| Compound | Space group | System | Theory | Remark | Result |
|---|---|---|---|---|---|
| elementary step *Ta(N(CH3)2)3 → *Ta(N(CH3)2)2 + *N(CH3)2 over the Al-terminated Al3Ta (110) facet | - | - | r2SCAN+rVV10//rev-vdW-DF2 | the same calculation in rev-vdW-DF2 missed its lab check | forward activation barrier from the adsorbed reactant 1.11 eV |
| non-crystalline Si3N4 with 4.3 surface NH2 and 4.3 surface NH per square nanometer | - | inhibitor layer of methanesulfonic acid (bound by MeSO3H + NH2* → CH3SO3* + NH3), 1.16 nm² supercell | HSE06-D3(BJ)//r2SCAN+rVV10 | r2SCAN+rVV10 missed its lab check on layers' densities and losses; one patch of a glass that a learned potential made; the slab has a lower form | reaction energy per additional molecule on increasing the coverage from 0 to 0.9 nm⁻² -1.19 eV; reaction energy per additional molecule on increasing the coverage from 0.9 to 1.7 nm⁻² -1.09 eV; reaction energy per additional molecule on increasing the coverage from 1.7 to 2.6 nm⁻² -0.88 eV; reaction energy per additional molecule on increasing the coverage from 2.6 to 3.4 nm⁻² -0.89 eV; reaction energy per additional molecule on increasing the coverage from 3.4 to 4.3 nm⁻² -0.03 eV |
| dissociative electron attachment to gas-phase GeF4(PH3) producing GeF4⁻ and PH3 | - | - | PBE0-D3(BJ)//ωB97X-D3(BJ) | not checked against measurements | thermodynamic energy threshold E_thr at 0 K -1.35 eV |
| HfCp2Cl2 adsorbed on bare Mo(110) | - | coverage 0.89 per nm², intact | r2SCAN+rVV10 | at best metastable, as a reacted form is lower in r2SCAN+rVV10 | Q_Bader(adsorbate), net -0.58 e; adsorbate-induced work-function shift, Δφ -1.72 eV |
| water-only wet etch step on an oxidized Nb nitride surface (cluster NbO(OH)2-NHNbO(OH)2, Nb-N bond hydrolyzed) | - | extra explicit H2O: 3, medium: pure water, reaction: hydrolysis | PBE0-D3(BJ)/SMD//B3LYP-D4 | this method missed its lab check; the change with temperature is unreliable; the metal has fewer neighbors than in many solids, so may react far more easily than its film; the metal may hold too few waters; ωB97M-V's barriers on metals are below measured ones; forms with a further bridge, which can be much lower, were left out | log10 of the per-bond transition state theory rate in s⁻¹ at 80 °C in pure H2O 8.9; log10 of the per-bond transition state theory rate in s⁻¹ at 160 °C in pure H2O 9.8 |
| RuO3* dissociation to RuO2* + O* on O/Ru(0001) with an initial coverage of 9.8 O atoms/nm² | - | surface cell area 1.02 nm² | rev-vdW-DF2 | this method puts whole depositions too far uphill | energy change of the surface reaction, each species adsorbed on its own -0.26 eV |
| amorphous In-Zn oxide (In:Zn = 1:5) | - | O atom (bonded to 2 In and 2 Zn; 3.46 Å from the defect) at an O vacancy (charge 0; the missing O was bonded to 4 Zn; nearest metals Zn at 1.7 Å, Zn at 1.9 Å, Zn at 2.1 Å, Zn at 2.8 Å and Zn at 2.9 Å) | r2SCAN | such values missed their lab check; a learned potential made the glass; it may ionize in a larger cell | ¹⁷O C_Q 1.89 MHz; EFG asymmetry parameter η 0.52 |
| aqueous cleavage of the In-O bond of [In(OH)3-OSi(OH)3]⁻ (a cluster model of a silicate of In) by F⁻ | - | 3 additional explicit H₂O, etchant at 1 mol L⁻¹, path starting with binding of the new group at the metal center | r2SCAN-D4/SMD//B3LYP-D4 | this method missed its lab check; continuum solvation is poor at so high a charge; the metal has fewer neighbors than in many solids, so may react far more easily than its film; the metal may hold too few waters; ωB97M-V's barriers on metals are below measured ones; forms with a further bridge, which can be much lower, were left out | Gibbs energy of activation at 25 °C taken as the largest increase from the reactants or any preceding minimum 26.6 kJ mol⁻¹; log10 k (Eyring, per bond, k in s⁻¹, 25 °C, 1 M etchant) 8.1 |
| Si(110) covered with hydrogen except at the reacting site | - | band of the Si-H stretch of SiH bonded to Si (one mode per cell) at the reacting site after the step SiH3* → SiH* + H2(g) (at two bonded surface atoms (Si-SiH3 and Si-H)), cell area 1.3 nm² | r2SCAN+rVV10 | not checked against measurements; this method's intensities are noisy on Si and Ge, and weak ones by twofold or more; the product may have lower forms | infrared intensity per cell for polarization perpendicular to the surface 4.8 km/mol |
| AlN(0001) with 75% NH2 and 25% NH3 on the top-layer Al sites | - | surface Al atom (bonded to 3 N, and to Cl of the adsorbate; 1.9 Å below the adsorbate-free surface's top heavy atom) beside reacted Si2Cl6 (split into Cl5H2NSi2 (with NH2 from the slab, with no bond to the surface) and Cl (on Al)), adsorption density 1.00 nm⁻² | r2SCAN ΔSCF on r2SCAN+rVV10 geometries | its lab check passed, but had no case like this; the slab has an unscreened polarization field; other products may be lower | relaxation contribution to the Al 2p3/2 chemical shift with respect to the substrate peak 0.04 eV |
| IrAl | Pm-3m | freestanding 0.45 nm thick membrane with (100) surface orientation, made, conduction along [011] at 300 K, 3 layers of atoms, each face ending in aluminum | RPBE on rescaled r2SCAN geometries | not checked against measurements | conductance per unit width in the ballistic limit 5.69 G₀/nm; G_ballistic/A 0.970 ×10¹⁵ S/m²; area-normalized ballistic conductance relative to bulk 3.02; conductivity ratio σ/σ_bulk assuming equal, constant relaxation times 1.97 |
| anatase phase of TiO2 | - | (112)-oriented film under +0.5% biaxial strain, space group C2/c, axes of the ideal anatase cell with a ≤ b, single domain, 0 K, constant strain | r2SCAN+rVV10 with PBEsol's Born charges and ε∞ | this method missed its lab check | out-of-plane dielectric constant between fields of ±1 MV/cm 49.4; field-induced polarization perpendicular to the film at 1 MV/cm 4.29 μC cm⁻²; dielectric energy storage density under a field of 1 MV/cm perpendicular to the film 2.14 J/cm³ |
| aqueous-phase Si–F hydrolysis of Si(OH)F2-F by H2O | - | associative route in pure H₂O, 3 explicit waters in addition to the reactants | DLPNO-CCSD(T)/CBS//B3LYP-D4 plus ωB97M-V/SMD solvation | this method missed its lab check | Gibbs energy of activation at 25 °C taken as the largest increase from the reactants or any preceding minimum 45.3 kJ mol⁻¹; log10 of the per-bond transition state theory rate in s⁻¹ at 25 °C in pure H2O 4.9 |
| gaseous SnCl2Br⁺ | - | cation of: bromodichlorotin | ωB97M-V//ωB97X-D3(BJ) | - | multiplicity of the electronic ground state 1 |
| an isolated pair of neutral As and Pd atoms | - | lowest electronic state found, head-on collision, by centre-of-mass energy | scalar-relativistic MP2 | not checked against measurements | r_min at 1000 eV 0.633 Å; r_min at 3000 eV 0.4577 Å |
| methylated amorphous SiO2 as a model for SiOCH, with 2.8 Si–CH3 nm⁻² and 1.4 OH nm⁻² | - | reaction O-[C3H9Si]* + MoCl5 → O-MoCl4* + [C3H9Si]Cl at a full inhibitor layer of (dimethylamino)trimethylsilane (bound by SiMe3(NMe2) + H* → SiC3H9* + C2H7N; 0.7 per nm²), 1.45 nm² surface unit cell, gas-phase pressure of 10 Pa | transition-state theory on optB88-vdW//r2SCAN+rVV10 | not checked against measurements; one patch of a glass that a learned potential made; the slab may have a lower form; with estimated vibrations | Arrhenius activation energy of the surface reaction starting from the adsorbed state at 400 °C 1.79 eV; log10 k_fwd (k_fwd in s⁻¹, adsorbed reactant) at 400 °C -1.6; log10 of the reverse rate constant in s⁻¹ at 400 °C -1.3; log10 of the reaction probability at 400 °C -13.8 |
| CoSi2 | Fm-3m | Al on Si's site | r2SCAN + defect scattering theory | not checked against measurements | residual resistivity per atomic percent in the dilute limit 1.16 μΩ cm per at.% |
| the reaction Hf(NH3)Br4* → Hf(NH3)Br3* + Br* on Hf/N-terminated HfN(100) | - | - | r2SCAN+rVV10//rev-vdW-DF2 | the same calculation in rev-vdW-DF2 missed its lab check; the program warned about an electronic state | forward activation barrier from the adsorbed reactant 0.74 eV |
| amorphous gallium zinc oxide (Ga:Zn = 5:1 in atomic ratio) with interstitial fluorine | - | fluoride site at q = -1, F–Ga bond lengths 1.98 and 2.06 Å, Fermi level at the CBM, referenced to ½F2 | HISS | a learned potential made the glass; not checked against measurements; one site in one model | ΔE_f (charge -1) -3.88 eV |
| gaseous TaOF | - | name: fluorooxotantalum | ωB97M-V//ωB97X-D3(BJ) | spin-contaminated | ΔE_elec(triplet − singlet) 0.28 eV |
| AlSb | F-43m | interstitial H, charge -1, no free-carrier scattering, 1e20 defects/cm³ | PBEsol (partly with r2SCAN force constants) + T-matrix and Boltzmann transport | the same calculation in r2SCAN missed its lab check on dopants that give free carriers; the defect's scattering is probably a little low | lattice thermal conductivity κ_L at room temperature for a boundary mean free path of 20 nm 3.64 W/m·K; lattice thermal conductivity κ_L at room temperature for a boundary mean free path of 100 nm 7.16 W/m·K; lattice thermal conductivity κ_L at room temperature for a boundary mean free path of 1000 nm 13.7 W/m·K |
| hydrogenated amorphous silicon carbonitride (SiCN:H) with 39% H (modelled as Si36N22C28H54) | - | reaction Si-C + H2 → Si-H + H-C of one molecule with one Si-C bond, mean over 3 typical bonds | r2SCAN+rVV10 | barely checked against measurements; the glass is a bond-switching model; probably about 0.2 eV too low, to judge by coupled cluster on molecules | E_TS (vs. free gas + empty glass) 3.25 eV; barrier height from the molecule's lowest-energy configuration adjacent to the bond 3.29 eV |
| Mg-doped zincblende Al0.67Sc0.33N (12.5% cation substitution) with charge-compensating vacancies on 4.17% of the N sites | - | 0 GPa, Al26Sc16Mg6N46 quasirandom supercell, single configuration | HSE06 on r2SCAN+rVV10 geometries | this method missed its lab check | calculated E_gap (counting any defect levels) 2.5 eV |
| equilibrium [MoCl5(H2O)](aq) + Cl⁻(aq) ⇌ [MoCl6]⁻(aq) + H2O | - | - | ωB97M-V/SMD//B3LYP-D4 with 12 explicit outer waters | this method missed its lab check; the method's mean absolute error on like measurements is 1.8 log units; a species often fell apart among outer waters | log stability constant (log₁₀ K) at 25 °C -3.7; standard free energy of reaction (ΔG°_r, 25 °C) 21.1 kJ mol⁻¹ |
| reaction Ni(EtCp)2* → Ni(cyclo[C(CHCH3)CHCHCHCH])(EtCp)* + H* on Al/Ni-terminated NiAl(110) | - | - | harmonic transition-state theory on optB88-vdW//rev-vdW-DF2 | the same calculation in rev-vdW-DF2 missed its lab check on barriers | log10 of the forward rate constant in s⁻¹ at 200 °C 3.9; log10 of the forward rate constant in s⁻¹ at 300 °C 5.4; log10 of the forward rate constant in s⁻¹ at 400 °C 6.4; lg(k_rev/s⁻¹) at 300 °C, site-normalised, unit coverages 4.3; log10 γ at 300 °C, γ = reaction probability per gas-surface collision -4.0 |
| gaseous CHCCHCCF2 | - | - | PBE0-D3(BJ) | - | nearest-neighbor C-H distance 1.060 Å; upper end of the C-H bond length range 1.09 Å; shortest C-C interatomic distance 1.200 Å; maximum carbon–carbon bond distance 1.42 Å; d(C-F) 1.32 Å |
| gas-phase reaction SeMe(OtBu) → SeMe + OtBu | - | - | a collision-limit estimate on ωB97M(2)//PBE0-D3(BJ) | not checked against measurements | log10 of the upper limit to the high-pressure-limit rate constant (s⁻¹) at 200 °C -7.2; log10 of the upper limit to the high-pressure-limit rate constant (s⁻¹) at 300 °C -2.7; log10 of the upper limit to the high-pressure-limit rate constant (s⁻¹) at 400 °C 0.5 |
| adlayer of Cp on Ni/Si-terminated NiSi(010) (axes b < a < c) | - | surface cell area 1.73 nm² | optB88-vdW//rev-vdW-DF2 | not checked against measurements | E_f per adsorbate at 0.6 nm⁻² (average, referenced to CH4(g) and H2(g)) 4.21 eV; E_f per adsorbate at 1.2 nm⁻² (average, referenced to CH4(g) and H2(g)) 4.27 eV; E_f per adsorbate at 1.7 nm⁻² (average, referenced to CH4(g) and H2(g)) 4.34 eV; E_f per adsorbate at 2.3 nm⁻² (average, referenced to CH4(g) and H2(g)) 4.48 eV; E_f per adsorbate at 2.9 nm⁻² (average, referenced to CH4(g) and H2(g)) 4.70 eV; E_f per adsorbate at 3.5 nm⁻² (average, referenced to CH4(g) and H2(g)) 4.96 eV |
| gas-phase dissociation Mo(allyl)(CO)⁺ → Mo(allyl)⁺ + CO | - | - | ωB97M-V//ωB97X-D3(BJ) | not checked against measurements; a ground state's spin is unsure | dissociation energy (T = 0 K) 1.09 eV |
| polar orthorhombic ZrO2 whose cation sites are 6.25% La and 3.12% Ce, with 1.56% of the O sites vacant to compensate | - | stress-free cell, one SQS of composition Zr29La2CeO63, uniform +P to -P reversal, polar ↔ spacer layers | r2SCAN+rVV10 | not checked against measurements | energy barrier for polarization reversal 33.0 meV per formula unit; energy of the switched state relative to the initial state, with the dopant sites unchanged 17.7 meV per formula unit; P_s = ΔP/2 along the c axis 44.0 μC cm⁻² |
| loss of one O atom from adsorbed OSiO to the Rh(211) surface, leaving SiO* and O* | - | - | harmonic transition-state theory on rev-vdW-DF2 | this method missed its lab check on barriers | log10 of the forward rate constant in s⁻¹ at 200 °C -1.7; log10 of the forward rate constant in s⁻¹ at 300 °C 0.9; log10 of the forward rate constant in s⁻¹ at 400 °C 2.7; lg(k_rev/s⁻¹) at 300 °C, site-normalised, unit coverages 2.9 |
| bare RuAl(110) | - | surface Ru atom (bonded to 6 Al and 4 Ru, and to C and Si of the adsorbate; 0.3 Å above the adsorbate-free surface's top heavy atom) beside reacted SiMe3(NHSiMe3) (split into C5H16NSi2 (on Ru) and CH3 (on Ru)), coverage 1.00 per nm² | r2SCAN ΔSCF on r2SCAN+rVV10 geometries | its lab check passed, but had no case like this; its calibration, in a metal, may not carry over; other products may be lower | Ru 3d5/2 core-level binding energy (CLBE, Fermi-level reference, aligned to one measured peak) 279.08 eV |